Computed values

rhombohedral NbTaNaKO<sub>6</sub> (R3, no. 146) (superlattice period 1 + 1) was studied in DFT-PBE, where its ΔE<sub>f</sub> equals -2.60 eV/atom.

monoclinic TiHfSi<sub>2</sub> (P2<sub>1</sub>/m, no. 11) was studied in LAK, where its computed band gap E<sub>g</sub> equals 0.00 eV.

Within DFT-r2SCAN, TiWAlC (P63mc) is found to have a calculated density of 8.437 g/cm^3, an average distance from each atom to its closest neighbor of 2.274 Å, a lattice parameter a of 3.004 Å, a unit-cell parameter c of 13.64 Å and a mean separation ⟨d⟩ between titanium and its 3 closest neighbors of 2.091 Å.

hexagonal Tl<sub>4</sub>EuSr (P-6m2, no. 187) (superlattice period 1 + 1) was studied in PET-OMat-S (machine-learned potential), where its ΔE<sub>f</sub> equals -0.35 eV/atom.

hexagonal CoRu<sub>2</sub>W (P-6m2, no. 187) was studied in DFT (LDA), where its computed band gap E<sub>g</sub> equals 0.00 eV.

InAlGa2Sb4 (Pmm2) (superlattice period 3 + 3) was studied in SevenNet-0 (machine-learned potential), where its V/N equals 31.7 Å³ per atom.

Within DFT (LDA), monoclinic NbTaSb<sub>4</sub> (P2/m, no. 10) (superlattice period 1 + 1) (remark: doubtful: it includes the strain energy of another functional's geometry) is found to have a ΔE<sub>f</sub> of -0.27 eV/atom.

Within SevenNet-l3i5 (machine-learned potential), tetragonal SnAgPdNi (P4/mmm, no. 123) (superlattice period 2 + 2) (remark: doubtful: it relaxed to a cell whose proportions differ from the given one's by over 8%) is found to have a G<sub>Hill</sub> of 27.41 GPa and a Young's modulus E in the Hill approximation of 76.81 GPa.

Within DFT-PBEsol, In2GaAlAs2P2 (Cm) (superlattice period 4 + 4) is found to have a V/N of 24.0 Å³ per atom.

hexagonal EuGe<sub>2</sub> (P6/mmm, no. 191) was studied in PW91 (remark: doubtful), where its density of states within about 0.4 eV of the Fermi energy equals 0.417 states/eV per atom and its spin polarization near E<sub>F</sub> equals 16.61 %.

Sr2SeSO6 (Pm) (superlattice period 1 + 1) was studied in MACE-MPA-0 (machine-learned potential), where its V/N equals 15.5 Å³ per atom.

Within DFT (LDA), a two-dimensional structure of BiSbSe<sub>2</sub>Te (two monolayers in the same orientation, selenium above selenium) (remark: doubtful: it includes the strain energy of another functional's geometry) is found to have an interlayer binding energy of the bilayer of 0.122 J/m2.

Within r2SCAN+rVV10, a two-dimensional structure of ScSbTe<sub>3</sub> (180°-twisted bilayer, Te-on-Te stacking) (remark: doubtful) is found to have an ionization potential (IP) of 3.59 eV.

A two-dimensional structure of PtSSe (two monolayers in the same orientation, selenium above selenium) was studied in DFT (LDA), where its computed band gap E<sub>g</sub> equals 0.31 eV.

orthorhombic Mg<sub>3</sub>AsP (Cmme, no. 67) (superlattice period 1 + 1) was studied in MACE-MPA-0+D3(BJ) (machine-learned potential), where its G<sub>Hill</sub> equals 27.76 GPa, its Young's modulus E in the Hill approximation equals 71.86 GPa and its largest normal-mode wavenumber at the simulation cell's Brillouin-zone center equals 366.8 cm⁻¹.

orthorhombic In<sub>2</sub>IBr (Amm2, no. 38) (superlattice period 3 + 3) was studied in DFT-r2SCAN, where its ΔE<sub>f</sub> equals -0.75 eV/atom.